{"formula": "perovskite CaTiO3 with 1 Ge for Ti in 8 formula units", "case": "stress-free, space group P-1, pseudocubic axes a ≤ b ≤ c, single domain at 0 K and fixed strain", "xc": "GGA-PBEsol", "remark": "the same calculation in r2SCAN+rVV10 missed its lab check; functionals disagree over twofold along one direction; r2SCAN+rVV10 overestimates undoped CaTiO3's permittivity", "mean static relative permittivity": 293, "static ε_r (E ∥ a)": 202, "static κ along the b axis": 322, "static dielectric constant along c": 355}
{"formula": "polar Pca2₁ phase of HfO2 with 6.25 cat.% Sc and compensating vacancies on 1.56% of O sites", "case": "(001) film at -2% biaxial strain, one quasi-random Hf30Sc2O63 cell", "xc": "r²SCAN", "remark": "not checked against measurements", "mean static k value at fixed strain": 19.9, "static relative permittivity ε_r along the film normal at constant strain": 21.4, "tr(ε_∞)/3": 4.69, "low-frequency dielectric constant along [100], the long axis, at constant strain": 17.7, "static dielectric constant along b at fixed strain": 20.6, "κ along the polar axis c (static, fixed strain)": 21.4}